orthorhombic TiWCoPt [Pmmm], Sc-on-Ti substitution (ScTi), 1 in 8 by GGA-PBEsol => density of states within about 0.4 eV of the Fermi energy 0.890 states/eV per atom
Ag5Pb2O6 [P-31m], Al substituting for Pb, 1 in 4 by GGA-PBEsol => density of states within about 0.4 eV of the Fermi energy 0.078 states/eV per atom
Sc12ZrIn3 [P4/mmm], Ga substituting for In (site 2 of 2), 1 in 6 by r²SCAN => density of states within about 0.4 eV of the Fermi energy 1.324 states/eV per atom
Sr2CaNi7B2 [C2/m] by BEEF-vdW => density of states within about 0.4 eV of the Fermi energy 0.388 states/eV per atom
Ca2Pt4Zn3Ga [P-4m2], neutral Ga-on-Pt antisite (site 1 of 3), 30-atom cell by rev-vdW-DF2 => density of states within about 0.4 eV of the Fermi energy 0.387 states/eV per atom
hexagonal Ba2IrO6 [P63mc], Pt-on-Ir substitution (PtIr), 1 in 4 by GGA-PBEsol => density of states within about 0.4 eV of the Fermi energy 0.611 states/eV per atom
tetragonal V2MoAl [P42/mmc] by HSE12s => density of states within about 0.4 eV of the Fermi energy 0.729 states/eV per atom
rhombohedral LaCr4Se8 [R-3m] by LDA => density of states within about 0.4 eV of the Fermi energy 0.489 states/eV per atom, spin polarization around the Fermi energy 77.74 %, maximum local spin moment 2.787 μ_B